Computed values

ordered Hg0.6Zn0.4Te (space group #44), (100)-oriented surface, film thickness 6.7 Å / DFT (PBEsol) / ionization potential 5.01 eV
SnAs (space group #160), 2D sheet, N = 3 layers / rMS-RPBEl / ionization potential 4.58 eV